## gaseous Sb(iPr)Cl2, name: dichloro(isopropyl)antimony
G0W0@ωB97X-D3(BJ)//ωB97X-D3(BJ) results
remark: not checked against measurements
ionization energy of occupied level 14, counted from the highest, degenerate levels grouped: 22.7 eV
ionization energy of occupied level 15, counted from the highest, degenerate levels grouped: 24.6 eV
ionization energy of occupied level 16, counted from the highest, degenerate levels grouped: 24.9 eV
ionization energy of occupied level 17, counted from the highest, degenerate levels grouped: 25.4 eV